[DFT-PBE] orthorhombic Ru2NbScSi2 [Pmn21, No. 31]: cell volume per atom = 15.4 A^3/atom
[DFT-HSE06] Al3AsSb2 [P-4m2]: theoretical width of the largest electronic gap close to EF = 1.418 eV, theoretical ε(lowest unoccupied) − ε(highest occupied) = 1.418 eV